Calculated properties

## substrate-free HfO2 film 4 cation layers thick, cut parallel to the (001) plane of the monoclinic P21/c crystal, bare
r²SCAN+rVV10 results
remark: this method missed its lab check
deviation of the cation interplanar spacing d_1,2 from its bulk value (planes indexed from the surface, averaged over the two film surfaces): 1.9 %
deviation of the cation interplanar spacing d_2,3 from its bulk value (planes indexed from the surface, averaged over the two film surfaces): 2.0 %

## unsupported 5-cation-layer ZrO2 (110) slab cleaved from the tetragonal P42/nmc phase, indexed on a 3.6 × 3.6 × 5.2 Å cell, bare, held to its symmetry
r²SCAN+rVV10 results
remark: this method missed its lab check; keeps its phase only while its symmetry is held
deviation of the cation interplanar spacing d_1,2 from its bulk value (planes indexed from the surface, averaged over the two film surfaces): 2.3 %
deviation of the cation interplanar spacing d_2,3 from its bulk value (planes indexed from the surface, averaged over the two film surfaces): 1.2 %